DFT results

With PBE+rVV10L, we obtain for Au1 Ga1 S2 (space group P-6m2) (remark: doubtful: it includes the strain energy of another functional's geometry) a formation energy of -0.2 eV/atom.